{"compound": "Cs3FrI4", "space_group": "Cmmm", "method": "HSEsol", "remark": "without LO-TO splitting", "maximum zone-center phonon frequency (no LO-TO splitting) [cm⁻¹]": 65}
{"compound": "stannite-type Cu2SiTe4Zn", "method": "PET-OMat-S+D3(BJ) (machine-learned potential)", "remark": "without LO-TO splitting", "maximum zone-center phonon frequency (no LO-TO splitting) [cm⁻¹]": 357}
{"compound": "Al2CdSeTe3", "space_group": "P1", "system": "+1.5% uniaxial strain along [010]", "method": "GGA-PBEsol", "remark": "without LO-TO splitting", "maximum zone-center phonon frequency (no LO-TO splitting) [cm⁻¹]": 343}
{"compound": "Ni4BC", "space_group": "P4/mmm", "system": "on the lattice of Ag4BC", "method": "PET-OMat-S (machine-learned potential)", "remark": "without LO-TO splitting", "maximum zone-center phonon frequency (no LO-TO splitting) [cm⁻¹]": 190}